* NbP [I41md], NbAs-type structure, in shear on (001) along [110], other stresses relaxed: r²SCAN Nb-P bond length (most elongated bond of this type) under a shear strain of 17.5% 2.694 Å, Nb-P bond length (most elongated bond of this type) under a shear strain of 21% 2.741 Å, Nb-P bond length (most elongated bond of this type) under a shear strain of 24.5% 2.790 Å, Nb-P bond length (most elongated bond of this type) under a shear strain of 28% 2.843 Å